DFT results

Within unimolecular rate theory on r2SCAN-D4//PBE0-D3(BJ), gaseous Ru(EtCp)(dmpd) (10 Pa in 100 Pa of N2, dmpd: 2,4-dimethylpentadienyl) (remark: the same calculation in ωB97M-V missed its lab check on main-group rates) is found to have a log10 of an upper bound on the summed rates of all one-step unimolecular decomposition channels in s⁻¹ at 100 °C of -22.2, a log10 of an upper bound on the summed rates of all one-step unimolecular decomposition channels in s⁻¹ at 200 °C of -13.4, a log10 of an upper bound on the summed rates of all one-step unimolecular decomposition channels in s⁻¹ at 300 °C of -7.6, a log10 of an upper bound on the summed rates of all one-step unimolecular decomposition channels in s⁻¹ at 400 °C of -3.6 and a minimum possible temperature for the overall single-step unimolecular decomposition rate to reach 0.01 s⁻¹ of 450 °C. Within unimolecular rate theory on ωB97M-V//PBE0-D3(BJ), gaseous Cu(P(CH3)3)Cp (p = 10 Pa, p(N$_{2}$) = 100 Pa) (remark: this method missed its lab check on main-group rates; unsure, as CCSD(T) disagrees) is found to have a log10 of an upper bound on the summed rates of all one-step unimolecular decomposition channels in s⁻¹ at 100 °C of -10.2, a log10 of an upper bound on the summed rates of all one-step unimolecular decomposition channels in s⁻¹ at 200 °C of -4.0, a log10 of an upper bound on the summed rates of all one-step unimolecular decomposition channels in s⁻¹ at 300 °C of 0.0, a log10 of an upper bound on the summed rates of all one-step unimolecular decomposition channels in s⁻¹ at 400 °C of 2.8 and a minimum possible temperature for the overall single-step unimolecular decomposition rate to reach 0.01 s⁻¹ of 245 °C. gaseous CH3Br (p = 10 Pa, p(N$_{2}$) = 100 Pa) was studied in unimolecular rate theory on r2SCAN-D4//PBE0-D3(BJ) (remark: the same calculation in ωB97M-V missed its lab check on main-group rates), where its log10 of an upper bound on the summed rates of all one-step unimolecular decomposition channels in s⁻¹ at 100 °C equals -25.9, its log10 of an upper bound on the summed rates of all one-step unimolecular decomposition channels in s⁻¹ at 200 °C equals -18.0, its log10 of an upper bound on the summed rates of all one-step unimolecular decomposition channels in s⁻¹ at 300 °C equals -12.8, its log10 of an upper bound on the summed rates of all one-step unimolecular decomposition channels in s⁻¹ at 400 °C equals -9.2 and its minimum possible temperature for the overall single-step unimolecular decomposition rate to reach 0.01 s⁻¹ equals 770 °C. gaseous Al(N(CH3)2)2(MeCp) (p = 10 Pa, p(N$_{2}$) = 100 Pa) was studied in unimolecular rate theory on ωB97M-V//PBE0-D3(BJ) (remark: this method missed its lab check on main-group rates), where its log10 of an upper bound on the summed rates of all one-step unimolecular decomposition channels in s⁻¹ at 100 °C equals -12.3, its log10 of an upper bound on the summed rates of all one-step unimolecular decomposition channels in s⁻¹ at 200 °C equals -6.5, its log10 of an upper bound on the summed rates of all one-step unimolecular decomposition channels in s⁻¹ at 300 °C equals -2.3, its log10 of an upper bound on the summed rates of all one-step unimolecular decomposition channels in s⁻¹ at 400 °C equals 0.6 and its minimum possible temperature for the overall single-step unimolecular decomposition rate to reach 0.01 s⁻¹ equals 305 °C. Within unimolecular rate theory on CCSD(T)//PBE0-D3(BJ), gaseous NHNH (p = 10 Pa, p(N$_{2}$) = 100 Pa) (remark: the same calculation in ωB97M-V missed its lab check on main-group rates; faster routes may be missing) is found to have a log10 of an upper bound on the summed rates of all one-step unimolecular decomposition channels in s⁻¹ at 100 °C of -26.5, a log10 of an upper bound on the summed rates of all one-step unimolecular decomposition channels in s⁻¹ at 200 °C of -18.8, a log10 of an upper bound on the summed rates of all one-step unimolecular decomposition channels in s⁻¹ at 300 °C of -13.7 and a log10 of an upper bound on the summed rates of all one-step unimolecular decomposition channels in s⁻¹ at 400 °C of -10.2. Within unimolecular rate theory on PBE0-D3(BJ), gaseous CHCCHO (10 Pa in 100 Pa of N2) (remark: the same calculation in ωB97M-V missed its lab check on main-group rates; faster routes may be missing) is found to have a log10 of an upper bound on the summed rates of all one-step unimolecular decomposition channels in s⁻¹ at 100 °C of -31.8, a log10 of an upper bound on the summed rates of all one-step unimolecular decomposition channels in s⁻¹ at 200 °C of -21.9, a log10 of an upper bound on the summed rates of all one-step unimolecular decomposition channels in s⁻¹ at 300 °C of -15.6 and a log10 of an upper bound on the summed rates of all one-step unimolecular decomposition channels in s⁻¹ at 400 °C of -11.3. gaseous MeCpH (10 Pa in 100 Pa of N2, MeCpH: 1-methylcyclopentadiene) was studied in unimolecular rate theory on CCSD(T)//PBE0-D3(BJ) (remark: the same calculation in ωB97M-V missed its lab check on main-group rates; faster routes may be missing), where its log10 of an upper bound on the summed rates of all one-step unimolecular decomposition channels in s⁻¹ at 100 °C equals -30.5, its log10 of an upper bound on the summed rates of all one-step unimolecular decomposition channels in s⁻¹ at 200 °C equals -20.5, its log10 of an upper bound on the summed rates of all one-step unimolecular decomposition channels in s⁻¹ at 300 °C equals -13.9, its log10 of an upper bound on the summed rates of all one-step unimolecular decomposition channels in s⁻¹ at 400 °C equals -9.3 and its minimum possible temperature for the overall single-step unimolecular decomposition rate to reach 0.01 s⁻¹ equals 650 °C. Within unimolecular rate theory on ωB97M(2)//PBE0-D3(BJ), gaseous Cu(hfac)(cod) (10 Pa in 100 Pa of N2, cod: 1,5-cyclooctadiene, hfac: hexafluoroacetylacetonate) (remark: the same calculation in ωB97M-V missed its lab check on main-group rates; faster routes may be missing) is found to have a log10 of an upper bound on the summed rates of all one-step unimolecular decomposition channels in s⁻¹ at 100 °C of -8.9, a log10 of an upper bound on the summed rates of all one-step unimolecular decomposition channels in s⁻¹ at 200 °C of -2.8, a log10 of an upper bound on the summed rates of all one-step unimolecular decomposition channels in s⁻¹ at 300 °C of 1.1, a log10 of an upper bound on the summed rates of all one-step unimolecular decomposition channels in s⁻¹ at 400 °C of 3.8 and a minimum possible temperature for the overall single-step unimolecular decomposition rate to reach 0.01 s⁻¹ of 220 °C. gaseous RhCl(PF3)2 (p = 10 Pa, p(N$_{2}$) = 100 Pa) was studied in unimolecular rate theory on PBE0-D3(BJ) (remark: the same calculation in ωB97M-V missed its lab check on main-group rates; faster routes may be missing), where its log10 of an upper bound on the summed rates of all one-step unimolecular decomposition channels in s⁻¹ at 100 °C equals -10.6, its log10 of an upper bound on the summed rates of all one-step unimolecular decomposition channels in s⁻¹ at 200 °C equals -4.3, its log10 of an upper bound on the summed rates of all one-step unimolecular decomposition channels in s⁻¹ at 300 °C equals -0.1, its log10 of an upper bound on the summed rates of all one-step unimolecular decomposition channels in s⁻¹ at 400 °C equals 2.8 and its minimum possible temperature for the overall single-step unimolecular decomposition rate to reach 0.01 s⁻¹ equals 250 °C. gaseous AlCl3 (10 Pa in 100 Pa of N2) was studied in unimolecular rate theory on ωB97M-V//PBE0-D3(BJ) (remark: this method missed its lab check on main-group rates; faster routes may be missing), where its log10 of an upper bound on the summed rates of all one-step unimolecular decomposition channels in s⁻¹ at 100 °C equals -56.4, its log10 of an upper bound on the summed rates of all one-step unimolecular decomposition channels in s⁻¹ at 200 °C equals -40.4, its log10 of an upper bound on the summed rates of all one-step unimolecular decomposition channels in s⁻¹ at 300 °C equals -30.4 and its log10 of an upper bound on the summed rates of all one-step unimolecular decomposition channels in s⁻¹ at 400 °C equals -24.0. Within unimolecular rate theory on CCSD(T)//PBE0-D3(BJ), gaseous SiBr3Cl (p = 10 Pa, p(N$_{2}$) = 100 Pa) (remark: the same calculation in ωB97M-V missed its lab check on main-group rates) is found to have a log10 of an upper bound on the summed rates of all one-step unimolecular decomposition channels in s⁻¹ at 100 °C of -34.8, a log10 of an upper bound on the summed rates of all one-step unimolecular decomposition channels in s⁻¹ at 200 °C of -24.2, a log10 of an upper bound on the summed rates of all one-step unimolecular decomposition channels in s⁻¹ at 300 °C of -17.5 and a log10 of an upper bound on the summed rates of all one-step unimolecular decomposition channels in s⁻¹ at 400 °C of -12.9. gaseous Al(MeCp)Cl2 (p = 10 Pa, p(N$_{2}$) = 100 Pa) was studied in unimolecular rate theory on r2SCAN-D4//PBE0-D3(BJ) (remark: the same calculation in ωB97M-V missed its lab check on main-group rates), where its log10 of an upper bound on the summed rates of all one-step unimolecular decomposition channels in s⁻¹ at 100 °C equals -14.3, its log10 of an upper bound on the summed rates of all one-step unimolecular decomposition channels in s⁻¹ at 200 °C equals -8.5, its log10 of an upper bound on the summed rates of all one-step unimolecular decomposition channels in s⁻¹ at 300 °C equals -4.7, its log10 of an upper bound on the summed rates of all one-step unimolecular decomposition channels in s⁻¹ at 400 °C equals -2.1 and its minimum possible temperature for the overall single-step unimolecular decomposition rate to reach 0.01 s⁻¹ equals 405 °C. gaseous NbOCl3 (10 Pa in 100 Pa of N2) was studied in unimolecular rate theory on ωB97M(2)//PBE0-D3(BJ) (remark: the same calculation in ωB97M-V missed its lab check on main-group rates), where its log10 of an upper bound on the summed rates of all one-step unimolecular decomposition channels in s⁻¹ at 100 °C equals -43.4, its log10 of an upper bound on the summed rates of all one-step unimolecular decomposition channels in s⁻¹ at 200 °C equals -30.9, its log10 of an upper bound on the summed rates of all one-step unimolecular decomposition channels in s⁻¹ at 300 °C equals -22.9 and its log10 of an upper bound on the summed rates of all one-step unimolecular decomposition channels in s⁻¹ at 400 °C equals -17.4. gaseous Mo(CH2CHCHCH2)3 (10 Pa in 100 Pa of N2) was studied in unimolecular rate theory on PBE0-D3(BJ) (remark: the same calculation in ωB97M-V missed its lab check on main-group rates; the fastest channel needs a change of spin, so may be far slower; a ground state's spin is unsure), where its log10 of an upper bound on the summed rates of all one-step unimolecular decomposition channels in s⁻¹ at 100 °C equals -0.4, its log10 of an upper bound on the summed rates of all one-step unimolecular decomposition channels in s⁻¹ at 200 °C equals 4.0, its log10 of an upper bound on the summed rates of all one-step unimolecular decomposition channels in s⁻¹ at 300 °C equals 5.9, its log10 of an upper bound on the summed rates of all one-step unimolecular decomposition channels in s⁻¹ at 400 °C equals 6.5 and its minimum possible temperature for the overall single-step unimolecular decomposition rate to reach 0.01 s⁻¹ equals 75 °C. gaseous WOI (10 Pa in 100 Pa of N2) was studied in unimolecular rate theory on ωB97M-V//PBE0-D3(BJ) (remark: this method missed its lab check on main-group rates; spin-orbit coupling is treated only roughly; a ground state's spin is unsure), where its log10 of an upper bound on the summed rates of all one-step unimolecular decomposition channels in s⁻¹ at 100 °C equals -29.9, its log10 of an upper bound on the summed rates of all one-step unimolecular decomposition channels in s⁻¹ at 200 °C equals -21.6, its log10 of an upper bound on the summed rates of all one-step unimolecular decomposition channels in s⁻¹ at 300 °C equals -16.3 and its log10 of an upper bound on the summed rates of all one-step unimolecular decomposition channels in s⁻¹ at 400 °C equals -12.6. gaseous AlCpI2 (p = 10 Pa, p(N$_{2}$) = 100 Pa) was studied in unimolecular rate theory on r2SCAN-D4//PBE0-D3(BJ) (remark: the same calculation in ωB97M-V missed its lab check on main-group rates), where its log10 of an upper bound on the summed rates of all one-step unimolecular decomposition channels in s⁻¹ at 100 °C equals -22.3, its log10 of an upper bound on the summed rates of all one-step unimolecular decomposition channels in s⁻¹ at 200 °C equals -13.4, its log10 of an upper bound on the summed rates of all one-step unimolecular decomposition channels in s⁻¹ at 300 °C equals -7.7, its log10 of an upper bound on the summed rates of all one-step unimolecular decomposition channels in s⁻¹ at 400 °C equals -3.6 and its minimum possible temperature for the overall single-step unimolecular decomposition rate to reach 0.01 s⁻¹ equals 450 °C. Within unimolecular rate theory on r2SCAN-D4//PBE0-D3(BJ), gaseous RuOF4 (p = 10 Pa, p(N$_{2}$) = 100 Pa) (remark: the same calculation in ωB97M-V missed its lab check on main-group rates) is found to have a log10 of an upper bound on the summed rates of all one-step unimolecular decomposition channels in s⁻¹ at 100 °C of -27.1, a log10 of an upper bound on the summed rates of all one-step unimolecular decomposition channels in s⁻¹ at 200 °C of -17.9, a log10 of an upper bound on the summed rates of all one-step unimolecular decomposition channels in s⁻¹ at 300 °C of -12.1, a log10 of an upper bound on the summed rates of all one-step unimolecular decomposition channels in s⁻¹ at 400 °C of -8.2 and a minimum possible temperature for the overall single-step unimolecular decomposition rate to reach 0.01 s⁻¹ of 675 °C. Within unimolecular rate theory on r2SCAN-D4//PBE0-D3(BJ), gaseous PtF2 (10 Pa in 100 Pa of N2) (remark: the same calculation in ωB97M-V missed its lab check on main-group rates; spin-orbit coupling is treated only roughly; the program warned about an electronic state) is found to have a log10 of an upper bound on the summed rates of all one-step unimolecular decomposition channels in s⁻¹ at 100 °C of -55.4, a log10 of an upper bound on the summed rates of all one-step unimolecular decomposition channels in s⁻¹ at 200 °C of -41.4, a log10 of an upper bound on the summed rates of all one-step unimolecular decomposition channels in s⁻¹ at 300 °C of -32.3 and a log10 of an upper bound on the summed rates of all one-step unimolecular decomposition channels in s⁻¹ at 400 °C of -26.0. gaseous CH3C(CH2)NCCH2 (p = 10 Pa, p(N$_{2}$) = 100 Pa) was studied in unimolecular rate theory on r2SCAN-D4//PBE0-D3(BJ) (remark: the same calculation in ωB97M-V missed its lab check on main-group rates; faster routes may be missing), where its log10 of an upper bound on the summed rates of all one-step unimolecular decomposition channels in s⁻¹ at 100 °C equals -16.3, its log10 of an upper bound on the summed rates of all one-step unimolecular decomposition channels in s⁻¹ at 200 °C equals -8.7, its log10 of an upper bound on the summed rates of all one-step unimolecular decomposition channels in s⁻¹ at 300 °C equals -3.9, its log10 of an upper bound on the summed rates of all one-step unimolecular decomposition channels in s⁻¹ at 400 °C equals -0.7 and its minimum possible temperature for the overall single-step unimolecular decomposition rate to reach 0.01 s⁻¹ equals 355 °C. gaseous OCHCHCO (p = 10 Pa, p(N$_{2}$) = 100 Pa) was studied in unimolecular rate theory on r2SCAN-D4//PBE0-D3(BJ) (remark: the same calculation in ωB97M-V missed its lab check on main-group rates; faster routes may be missing; the fastest channel needs a change of spin, so may be far slower; a species has a lower, rearranged form), where its log10 of an upper bound on the summed rates of all one-step unimolecular decomposition channels in s⁻¹ at 100 °C equals -29.3, its log10 of an upper bound on the summed rates of all one-step unimolecular decomposition channels in s⁻¹ at 200 °C equals -19.7, its log10 of an upper bound on the summed rates of all one-step unimolecular decomposition channels in s⁻¹ at 300 °C equals -13.6, its log10 of an upper bound on the summed rates of all one-step unimolecular decomposition channels in s⁻¹ at 400 °C equals -9.4 and its minimum possible temperature for the overall single-step unimolecular decomposition rate to reach 0.01 s⁻¹ equals 710 °C. Within unimolecular rate theory on CCSD(T)//PBE0-D3(BJ), gaseous cyclo[C(CH2CH3)CH2CH2CH2CH] (p = 10 Pa, p(N$_{2}$) = 100 Pa) (remark: the same calculation in ωB97M-V missed its lab check on main-group rates; faster routes may be missing) is found to have a log10 of an upper bound on the summed rates of all one-step unimolecular decomposition channels in s⁻¹ at 100 °C of -22.2, a log10 of an upper bound on the summed rates of all one-step unimolecular decomposition channels in s⁻¹ at 200 °C of -14.7, a log10 of an upper bound on the summed rates of all one-step unimolecular decomposition channels in s⁻¹ at 300 °C of -9.4, a log10 of an upper bound on the summed rates of all one-step unimolecular decomposition channels in s⁻¹ at 400 °C of -5.3 and a minimum possible temperature for the overall single-step unimolecular decomposition rate to reach 0.01 s⁻¹ of 505 °C.